Calculations on tetragonal Si2W in I4/mmm with PBE0 yield a formation energy of -0.38 eV/atom. In the lab, it shows a formation enthalpy of -92 kJ/mol (MoSi2-type, C11b, 298 K).

With optB86b-vdW, we obtain for stibnite Sb2S3 in Pnma a formation energy of -0.32 eV/atom. In experiments on it, the formation enthalpy is -141.8 kJ/mol, or -0.2939 eV/atom (298 K).

Calculations on rutile-type H2Mg (with r2SCAN cell and atomic positions) with RPA yield a formation energy of -0.29 eV/atom. In the lab, it shows a formation enthalpy of -76.15 kJ/mol (298 K).

With GGA-PBEsol, we obtain for orthorhombic PdSe2 in Pbca a formation energy of -0.30 eV/atom.

With LDA, we obtain for cementite (Fe3C) in Pnma a formation energy of 0.02 eV/atom. Experimentally, Fe3C (Pnma) has a formation enthalpy of 0.065 eV/atom (298 K).

Calculations on tetragonal Zr-Au compound ZrAu2 in I4/mmm with B3LYP yield a formation energy of -0.62 eV/atom.

With MS2, we obtain for orthorhombic LaScO3 in Pnma a formation energy of -3.65 eV/atom.

With BEEF-vdW, we obtain for hexagonal terbium boride TbB2 in P6/mmm a formation energy of -0.55 eV/atom.